Within HSE06, oxygen on +2%-strained Al_ML/Ag/Au(111) is found to have a differential adsorption energy of oxygen on going from 1/2 to 1 monolayer of -5.86 eV. the +2%-strained Tc(1 ML)/Ru(0001) surface with adsorbed oxygen was studied in HSE06, where its differential adsorption energy of oxygen on going from 1/2 to 1 monolayer equals -2.87 eV.